Calculated properties

Compound & Symmetry & System & Theory & Remark & Result & experiment \\
\hline
Sc3Y2Al2N7 & R3m & - & HSE06 & - & theoretical density 4.874 g/cm³; mean NN distance 2.225 angstrom; cell length a 3.182 angstrom; c-axis length 54.18 angstrom; mean Y-site bond distance (CN = 6) 2.346 angstrom & - \\
tetragonal ScHfMn4 & P4/mmm, tetragonal & - & PBEsol & - & theoretical density 9.007 g/cm³; mean NN distance 2.459 angstrom; cell length a 2.818 angstrom; c-axis length 10.29 angstrom; mean Hf-site bond distance (CN = 14) 2.867 angstrom & - \\
LiGe6 & Cmcm & - & r2SCAN & - & theoretical density 4.807 g/cm³; mean NN distance 2.551 angstrom; cell length a 4.017 angstrom; b 11.84 angstrom; c-axis length 12.86 angstrom; mean Li-site bond distance (CN = 14) 3.431 angstrom & - \\
monoclinic Gd2AgPtAl8Ge4 & C2/m, monoclinic & - & PBEsol & - & theoretical density 5.980 g/cm³; mean NN distance 2.589 angstrom; cell length a 20.80 angstrom; b 4.175 angstrom; c-axis length 7.239 angstrom; β (conventional cell) 96.76 deg & - \\
tetragonal MgAu4Sb2 & P42/mnm, tetragonal & - & PBEsol & - & theoretical density 11.74 g/cm³; mean NN distance 2.717 angstrom; cell length a 7.776 angstrom; c-axis length 4.939 angstrom; mean Sb-site bond distance (CN = 7) 2.921 angstrom & - \\
orthorhombic KRb3Li4Te4 & Amm2, orthorhombic & - & HSE06 & - & theoretical density 3.618 g/cm³; mean NN distance 3.109 angstrom & - \\
tetragonal Ca2Ir4ZnGa3 & P-4m2, tetragonal & - & r2SCAN & - & theoretical density 10.36 g/cm³; mean NN distance 2.612 angstrom; cell length a 4.180 angstrom; c-axis length 10.31 angstrom; mean distance between the Ga site and its first-shell neighbors 2.482 angstrom & - \\
orthorhombic cadmium hexafluorozirconate (CdZrF6) & Cmme, orthorhombic & - & r2SCAN & - & theoretical density 5.238 g/cm³; mean NN distance 2.105 angstrom; cell length a 7.533 angstrom; b 10.44 angstrom; c-axis length 5.122 angstrom; mean Cd-site bond distance (CN = 6) 2.291 angstrom & - \\
Hg2SnSiP4 & Ama2 & - & r2SCAN & - & theoretical density 5.964 g/cm³; mean NN distance 2.346 angstrom; cell length a 8.191 angstrom; b 8.165 angstrom; c-axis length 11.19 angstrom & - \\
CuClI & P21/m & - & rev-vdW-DF2 & - & theoretical density 5.177 g/cm³; mean NN distance 2.422 angstrom; cell length a 5.914 angstrom; b 3.851 angstrom; c-axis length 6.369 angstrom; β (conventional cell) 92.64 deg & - \\
monoclinic Rh3Cu7 & Cm, monoclinic & - & PBEsol & - & theoretical density 10.31 g/cm³; mean NN distance 2.521 angstrom; cell length a 15.50 angstrom; b 2.614 angstrom; c-axis length 6.166 angstrom; β (conventional cell) 103.8 deg & - \\
rhombohedral SrGa2As2 & R-3m, rhombohedral & - & r2SCAN & - & theoretical density 5.119 g/cm³; mean NN distance 2.617 angstrom; cell length a 4.061 angstrom; c-axis length 25.68 angstrom; mean Ga-site bond distance (CN = 4) 2.515 angstrom & SrGa2As2 (monoclinic, P2/m): density 5.175 g/cm³ (200 K, X-ray density) \\
orthorhombic HfTiV2Ge2 & Cmmm, orthorhombic & - & r2SCAN & - & theoretical density 8.323 g/cm³; mean NN distance 2.606 angstrom; cell length a 5.165 angstrom; b 14.16 angstrom; c-axis length 5.165 angstrom & - \\
trigonal CGe8Si3 & P3m1, trigonal & - & r2SCAN & - & theoretical density 4.643 g/cm³; mean NN distance 2.311 angstrom; cell length a 3.831 angstrom; c-axis length 19.06 angstrom; mean C-site bond distance (CN = 4) 2.209 angstrom & - \\
monoclinic Ge4Sn2Te3Se3 & C2/m, monoclinic & - & r2SCAN & - & theoretical density 5.862 g/cm³; mean NN distance 2.768 angstrom; cell length a 21.99 angstrom; b 4.192 angstrom; c-axis length 7.416 angstrom; β (conventional cell) 107.9 deg & - \\
monoclinic Si2SSe3 & C2/m, monoclinic & C2/m order with 0% unlike pairs & HSE06+D3 & - & theoretical density 3.104 g/cm³; mean NN distance 2.225 angstrom; cell length a 11.90 angstrom; b 5.768 angstrom; c-axis length 11.92 angstrom; β (conventional cell) 121.7 deg & - \\
trigonal Rh3Ni2Cu & P3m1, trigonal & - & PBEsol & - & theoretical density 10.95 g/cm³; mean NN distance 2.543 angstrom; cell length a 2.623 angstrom; c-axis length 12.47 angstrom; mean Rh-site bond distance (CN = 12) 2.611 angstrom & - \\
monoclinic Ca3Tl4Al2 & C2/m, monoclinic & - & PBEsol & - & theoretical density 7.169 g/cm³; mean NN distance 2.919 angstrom; cell length a 11.38 angstrom; b 4.873 angstrom; c-axis length 9.239 angstrom; β (conventional cell) 116.2 deg & - \\
full-Heusler ZrRh2Sn & - & - & PBEsol & - & theoretical density 10.26 g/cm³; mean NN distance 2.796 angstrom; cell length a 6.457 angstrom; mean Rh-site bond distance (CN = 8) 2.796 angstrom & - \\
tetragonal Cd4Se2STe & I-42m, tetragonal & - & r2SCAN & - & theoretical density 5.398 g/cm³; mean NN distance 2.620 angstrom; cell length a 6.186 angstrom; c-axis length 12.34 angstrom; mean Cd-site bond distance (CN = 4) 2.679 angstrom & - \\
cubic ZrPdCuIn & P-43m, cubic & - & r2SCAN & - & theoretical density 9.126 g/cm³; mean NN distance 2.784 angstrom; cell length a 6.492 angstrom & - \\
cubic NpAl3 & Pm-3m, cubic & +4.5% uniaxial strain along [110] & PBEsol & not the ground state & theoretical density 6.904 g/cm³; mean NN distance 2.976 angstrom; shortest Al–X distance (X in the first shell) 2.976 angstrom; distance from Al to its farthest first-shell neighbor 3.113 angstrom; average strain perpendicular to the loading direction -1.040 % & unstrained NpAl3 (Pm-3m): density 6.817 g/cm³ (X-ray density) \\
Hf3Zr2VN6 & P3m1 & - & r2SCAN & - & theoretical density 10.46 g/cm³; mean NN distance 2.233 angstrom; cell length a 3.105 angstrom; c-axis length 16.22 angstrom; mean V-site bond distance (CN = 6) 2.175 angstrom & - \\
rhombohedral BiAsTe3 & R3m, rhombohedral & - & HSE06+D3 & - & theoretical density 7.215 g/cm³; mean NN distance 2.941 angstrom; cell length a 4.195 angstrom; c-axis length 30.21 angstrom; mean distance between the Te site and its first-shell neighbors 3.018 angstrom & - \\